Computed values

HSE06 gives the (001) surface of V2Mo13 (P-1) (12.7 Å film) (remark: doubtful: it includes the strain energy of another functional's geometry) a surface energy of 3.61 J/m².
PET-OMat-S (machine-learned potential) predicts that the (100) face of CrAu8 (#139) (d_slab = 8.6 Å) has a surface energy of 0.91 J/m².
MACE-MPA-0+D3(BJ) (machine-learned potential) gives the (110) face of Sr4CaO5 (#87) (d_slab = 5.6 Å) a surface energy of 1.20 J/m².
r2SCAN+D3(BJ) predicts that the (110) face of Mg4La2PtAg (#38) (d_slab = 9.7 Å) has a surface energy of 1.37 J/m².
r2SCAN-L gives the (10-10) face of Zr2Ga (#194) (d_slab = 16.7 Å) (remark: doubtful: it includes the strain energy of another functional's geometry) a surface energy of 1.89 J/m².
GGA-PBEsol gives the (100) face of Cs2TlVSe4 (#121) (d_slab = 12.7 Å) a surface energy of 0.16 J/m².
TM predicts that the (010) face of HfPt3Pd4 (#71) (d_slab = 6.0 Å) (remark: doubtful: it includes the strain energy of another functional's geometry) has a surface energy of 2.43 J/m².
LDA predicts that the (010) face of Cs4PtO4 (#12) (d_slab = 9.9 Å) (remark: doubtful: it includes the strain energy of another functional's geometry) has a surface energy of 0.59 J/m².
HSE06 gives the (110) face of AuAlS2 (#13) (d_slab = 12.6 Å) a surface energy of 0.58 J/m².
HSE06 gives the (010) face of In2GaP2As (#8) (d_slab = 4.1 Å) a surface energy of 0.51 J/m².
LDA gives the (0001) face of WCuAl (#151) (d_slab = 4.2 Å) (remark: doubtful: it includes the strain energy of another functional's geometry) a surface energy of 2.14 J/m².
PET-OMAD-S (machine-learned potential) gives the (010) face of Ta3W2C5 (#71) (d_slab = 6.6 Å) a surface energy of 1.45 J/m².